Computed values

Fr2NaGaF6 (space group R-3m) | r²SCAN | ΔH_f: -3.03 eV/atom